DFT results

[vdW-DF2] orthorhombic Nb5Si3 in Fmmm, Bi incorporated on the Si sublattice (Bi_{Si}) (site 3 of 3), 1 of 12 replaced: substitution energy = 4.31 eV
[vdW-DF2] trigonal AlGa7N5P3 in P3m1, As incorporated on the N sublattice (As_{N}) (site 5 of 5), 1 of 15 replaced (remark: doubtful: it includes the strain energy of another functional's geometry): substitution energy = 1.39 eV
[BLYP] tetragonal SnCdAg2Te4 in I-42m, I incorporated on the Te sublattice (I_{Te}), 1 of 16 replaced (remark: doubtful: it includes the strain energy of another functional's geometry): substitution energy = -0.42 eV
[r2SCAN] orthorhombic MnCaSrSe3 in Cmcm, Ag incorporated on the Mn sublattice (Ag_{Mn}), 1 of 6 replaced (remark: not the ground state): substitution energy = 1.77 eV
[r2SCAN] orthorhombic SnCdCu2S2Se2 in Fmm2, Cl incorporated on the Se sublattice (Cl_{Se}), 1 of 8 replaced: substitution energy = 0.14 eV
[r2SCAN] rhombohedral Al6Ge5 in R-3c, Co incorporated on the Al sublattice (Co_{Al}), 1 of 24 replaced: substitution energy = 1.62 eV
[MS-PBEl] A15 PtNb3, Rh incorporated on the Pt sublattice (Rh_{Pt}), 1 of 8 replaced (remark: doubtful: it includes the strain energy of another functional's geometry): substitution energy = 0.58 eV
[HSE06] tau4-Al3FeSi2 in Pbcn, Ge incorporated on the Al sublattice (Ge_{Al}) (10-fold site), 1 of 12 replaced (remark: doubtful: it includes the strain energy of another functional's geometry): substitution energy = 0.79 eV
[HSE06] monoclinic SnGe3S2Te2 in Pm, Pb incorporated on the Ge sublattice (Pb_{Ge}) (next to 1 S), 1 of 12 replaced (remark: doubtful: it includes the strain energy of another functional's geometry): substitution energy = -0.65 eV
[PBEsol] MgIrO4 in Pnc2, P substituting for O (next to 2 Ir and 1 Mg), 1 in 16: substitution energy = 1.61 eV
[optB88-vdW] AlZr3C2 MAX phase, Ta incorporated on the Zr sublattice (Ta_{Zr}) (3-fold site), 1 of 24 replaced (remark: doubtful: it includes the strain energy of another functional's geometry): substitution energy = 0.23 eV
[PBEsol] monoclinic Tl2KBr3 in C2/m, Cl incorporated on the Br sublattice (Cl_{Br}) (site 2 of 2), 1 of 15 replaced: substitution energy = -0.19 eV
[PBEsol] layered RhLiO2, Mg incorporated on the Li sublattice (Mg_{Li}), 1 of 13 replaced: substitution energy = 0.34 eV
[r²SCAN-L] CrB4 in Immm, N substituting for B, 1 in 24 (remark: doubtful: it includes the strain energy of another functional's geometry): substitution energy = 2.37 eV
[HSE06] tetragonal MgSeO4 in I-4, S incorporated on the Se sublattice (S_{Se}), 1 of 8 replaced: substitution energy = -3.45 eV
[PET-OMat-S (machine-learned potential)] cubic Ta4LaO12 in Im-3m, Nb incorporated on the Ta sublattice (Nb_{Ta}), 1 of 8 replaced: substitution energy = 1.29 eV